Computed values

## A-type La2O3, Sn replacing La (Sn_La), charge 0, spin 1/2, about C3v symmetry, nucleus: La with 7 O at 2.35 to 2.78 Å, 6.43 Å from the atom with the most spin
HSE06 results
remark: this charge is never the stable one; the isotropic part lacks core polarization
principal ¹³⁹La hyperfine coupling of smallest magnitude: 8.01 MHz
principal ¹³⁹La hyperfine coupling of second-largest magnitude: 8.01 MHz
largest-magnitude principal value of the HFC tensor A(¹³⁹La): 8.78 MHz

## HfZrO4 (space group Pc, #7), La–Ta complex (La_Zr–Ta_Hf), polar orthorhombic phase, Hf and Zr in alternate (001) planes, charge +1, spin 1/2, about C1 symmetry, nucleus: La with 8 O at 2.29 to 2.88 Å, part of the defect, 2.32 Å from the atom with the most spin
HSE06 results
remark: a lower, rearranged state exists; the isotropic part lacks core polarization
principal ¹³⁹La hyperfine coupling of smallest magnitude: 78.4 MHz
principal ¹³⁹La hyperfine coupling of second-largest magnitude: 79.3 MHz
largest-magnitude principal value of the HFC tensor A(¹³⁹La): 218 MHz